Formula	System	Functional	Remark	Stable charge with the Fermi level at the VBM of In0.5Ga0.5As [e]	Stable charge with the Fermi level at the CBM of In0.5Ga0.5As [e]
In vacancy near the heterointerface of In₀.₅Ga₀.₅As grown pseudomorphically on InP(001)	d_int = 0.8 Å in InP (interface #1), 1NN shell: 2 As, 2 P	HISS	one site in one model; shallow levels aren't counted; the defect moves or rebonds away from this site	3	-3
an As vacancy near the interface of Al2O3 on In0.5Ga0.5As(110)	9.1 Å into the In0.5Ga0.5As from interface 2, the lower (110) face of In0.5Ga0.5As against Al2O3, at a site bonded to 2 Ga + 2 In	TASK	one site in one model; shallow levels aren't counted	1	-1